Computed values

Na17CaMg18RhBi17 [P4mm], (001) surface
functional: r2SCAN meta-GGA
non-dissociative CH₄ adsorption energy with the r2SCAN functional: -0.11 eV